crystal & space group & theory & ΔH$_f$ [eV per atom] \\
\hline
Sc2ZnN & Cmcm & r2SCAN+D3(BJ) & -1.3 \\